At the PW6B95-D3(BJ)//ωB97X-D3(BJ) level, the vapor-phase conversion of Pt(CH₃)₂(CO) into Pt(C₂H₅)(CH₃)₂I(CO) via CH₃CH₂I oxidative addition (remark: the same calculation in ωB97M-V missed its lab check on activation energies; backside and radical paths weren't searched) shows a ΔH‡(298 K) relative to separated reactants on the singlet surface of 32.6 kJ/mol. According to binary-encounter-Bethe (BEB) theory on G0W0 levels//ωB97X-D3(BJ), gaseous RuCl2(CO)2 (name: dicarbonyldichlororuthenium) (remark: not checked against measurements) has a total EI cross section (10 eV) of 0.0573 Å², a total EI cross section (12 eV) of 0.666 Å², a total EI cross section (15 eV) of 2.79 Å², a total EI cross section (20 eV) of 6.43 Å², a total EI cross section (30 eV) of 12.0 Å² and a total EI cross section (50 eV) of 16.7 Å². At the r²SCAN with half a core hole level, an O atom (neighbours In at 2.04 Å (which has 4 O), In at 2.14 Å (6 O), In at 2.22 Å (6 O)) in In-Ga-O in the amorphous phase (In:Ga at. ratio 2:1) (defect-free quenched model 6 in its rearranged, lower-energy state, convolved with a 1 eV broadening function, energy axis calibrated on the observed ZnO peak) (remark: such values missed their lab check; a learned potential made the glass) shows an oxygen K-edge XAS onset (0.25 Mb cross-section threshold) of 530.83 eV, a normalized first moment of the O K-edge XAS spectrum over 528–548 eV of 538.25 eV, an oxygen K-edge absorption peak energy (1st of 3 peaks) of 532.6 eV, a hν at the 2nd of 3 O K-edge absorption maxima of 538.8 eV and an energy of the 3rd of 3 absorption maxima at the oxygen K edge of 544.2 eV. At the TASK level, V_As near the Al₂O₃/In₀.₅Ga₀.₅As(110) interface (9.1 Å from interface 2 toward the In₀.₅Ga₀.₅As bulk, bottom (110) In₀.₅Ga₀.₅As/Al₂O₃ boundary, bonds to 2 Ga + 2 In) (remark: one site in one model; one charge is only metastable; the same calculation in HSE06 missed its lab check) shows a +3/+2 trap level above the In₀.₅Ga₀.₅As valence band edge of -0.33 eV, a +3/+1 trap level above the In₀.₅Ga₀.₅As valence band edge of -0.62 eV, a +2/+1 trap level above the In₀.₅Ga₀.₅As valence band edge of -0.90 eV and a -1/-2 trap level above the In₀.₅Ga₀.₅As valence band edge of 1.17 eV.